- Ca1 Ge2 Sr3(011) surface (Ibam, #72), terminated by Ge over Sr: r2SCAN computed surface band gap 0.18 eV
- Au2 F8 Mg1(001) surface (P21/c, #14), terminated by F over F and Au: r2SCAN computed surface band gap 1.47 eV
- Ca1 N2 Si1(001) surface (Pbca, #61), terminated by N over CaSi, N, N, CaSi, N, N and CaSi: r2SCAN computed surface band gap 3.20 eV
- Ba1 O5 Si2(001) surface (C2/c, #15), terminated by half a plane of Ba over O: r2SCAN computed surface band gap 4.11 eV
- Ge1 O4 Si1(01-12) surface (P3121, #152), terminated by O over O: r2SCAN computed surface band gap 4.95 eV
- S3 Se1 Zr2(100) surface (C2/m, #12), terminated by Se over 3 S: r2SCAN+rVV10 computed surface band gap 0.92 eV
- K2SnCl6 (P21/c), (10-2) surface, ending in Cl over KCl: r2SCAN+rVV10 computed surface band gap 3.27 eV
- CaH4As2O8 (P-1), (010) surface, ending in half a plane of H over H and O: r2SCAN computed surface band gap 4.45 eV
- Ca1 O4 Sr1(10-2) surface (C2, #5), terminated by O over O and SrCa: r2SCAN computed surface band gap 0.00 eV
- As4 In2 Sn1 Zn1(001) surface (I-42m, #121), terminated by half a plane of In over 2 As: r2SCAN+rVV10 computed surface band gap 0.21 eV
- F5 Fe1 Sr1(001) surface (P21/c, #14), terminated by F over F and F: r2SCAN+U computed surface band gap 3.16 eV
- Hf1 O8 Sr1 V2(001) surface (C2/m, #12), terminated by half a plane of Sr over O: r2SCAN computed surface band gap 3.47 eV
- KEr(SO4)2 (P21/c), (021) surface, ending in K (out of KS) over O, O, K, O, S (out of KS) and S: r2SCAN (remark: 4f levels left out) computed surface band gap 5.33 eV
- Bi1 O4 Sc1(010) surface (P2/c, #13), terminated by 2 O over Sc: r2SCAN computed surface band gap 1.40 eV
- 3R-CuCrO2(01-12) surface, terminated by O over CuCr: r2SCAN+U computed surface band gap 1.37 eV
- Mn1 O11 P3 Sr2(011) surface (P21/c, #14), terminated by SrO4 over O: r2SCAN+U computed surface band gap 0.92 eV
- Cs3 F7 Ni1(110) surface (P4/mbm, #127), terminated by half a plane of Cs2F2 over Cs: r2SCAN+U computed surface band gap 1.16 eV
- K1 Na1 Nb1 Nd1 O5(101) surface (P4/nmm, #129), terminated by half a plane of Na over half a plane of Na and 2 O: r2SCAN (remark: 4f levels left out) computed surface band gap 3.70 eV
- Cd1 Sc2 Se4(110) surface (Fd-3m, #227), terminated by half a plane of Sc over Se: r2SCAN+rVV10 computed surface band gap 0.62 eV
- Li8 O6 Pb1(2-1-16) surface (R-3, #148), terminated by O over Li3O2: r2SCAN computed surface band gap 2.37 eV
- Ag2 F8 Ir1 Pd1(110) surface (P-1, #2), terminated by F over F, F and AgF: r2SCAN computed surface band gap 0.39 eV
- Ba5 P4(100) surface (Cmce, #64), terminated by P over 2 Ba: r2SCAN+rVV10 computed surface band gap 0.96 eV
- F1 P1 Sr1 Zn1(100) surface (P4/nmm, #129), terminated by F1 P1 Sr1 Zn1 over F1 P1 Sr1 Zn1: r2SCAN computed surface band gap 1.19 eV
- Zn4InGaO7 (P63/mmc), (11-20) surface, ending in Zn4InGaO7 over Zn4InGaO7: r2SCAN computed surface band gap 1.54 eV